DFT results

Task: estimate the PBEsol result for a (100) slab of AgAlCu in C2/m, no. 12 (13.1-Å-thick slab).
Answer: mean density of states in a window of roughly ±0.2 eV centred on EF 0.317 states/eV per atom